Computed values

reaction Zr(CH3O)(MeCp)2(CH3)* → Zr(MeCp)2(CH3)* + CH3O* on Al-terminated D023-ZrAl3(110) | harmonic transition-state theory on r²SCAN+rVV10//rev-vdW-DF2 (remark: the same calculation in rev-vdW-DF2 missed its lab check on barriers; the barrier may be too low, as DFT didn't follow the whole path) | log10 k_fwd (s⁻¹) at 200 °C: 4.1 | log10 k_fwd (s⁻¹) at 300 °C: 5.5 | log10 k_fwd (s⁻¹) at 400 °C: 6.6 | log10 of the reverse rate constant in s⁻¹ at 300 °C, per site at unit coverages: 0.1 | log10 of the reaction probability per incident gas molecule at 300 °C: -2.7